1. AlCa3Li4PN6 [Cm]: DFT-r2SCAN magnetic moment 0.0 μB per atom
2. SnPa2O6 [P-1]: r2SCAN+rVV10 magnetic moment 0.0 μB per atom
3. Zn4PS2Br [I-42m]: DFT-r2SCAN magnetic moment 0.0 μB per atom
4. MoSi2 [Fddd]: DFT-r2SCAN density 6.33 g/cm³, cohesive energy 5.37 eV/atom, states at Fermi level 0.105 per eV per atom; vs expt.: MoSi2 (tetragonal, I4/mmm): density 6.2 g/cm³ (293 K)